DFT results

## hydroxylated monoclinic HfO2(-111), with 2.3 terminal OH, 2.3 bridging OH and 2.3 H2O per nm², surface Hf atom (bonded to 6 O, and to O of the adsorbate; 2.0 Å below the adsorbate-free surface's top heavy atom) beside intact adsorbed Mo(CO)6, coverage 0.76 per nm²
r²SCAN ΔSCF on r²SCAN+rVV10 geometries results
remark: its lab check passed, but had no case like this; its calibration, in a metal, may not carry over; less sure for a transition metal in a compound
Hf 4f7/2 binding energy (referenced to the vacuum level of the adsorbate-free surface, calibrated to one measured line): 21.16 eV